First-principles data

PBEsol+D3 predicts that the neutral Mg vacancy (site 1 of 2) in MgZn2O3 (magnesium zinc oxide) (Cm) (cell size N_atoms = 36) has a net spin moment of the cell of 2 μB and a largest spin moment on one atom of 0.323 μB.

PBEsol predicts that LiAg2Cd intermetallic (Fm-3m) has a density of states within about 0.2 eV of the Fermi level of 0.300 states/eV per atom and a mean Fermi velocity of 11.84 10⁵ m/s.